DFT results

- ZrNbCAs (space group P3̄m1), P-3m1 order with 10% unlike pairs: PBEsol+DMFT largest long-lived d-shell local moment in the paramagnetic state 0.000 Bohr magnetons, maximum instantaneous local moment of a d shell 1.687 Bohr magnetons, m*/m_band 1.028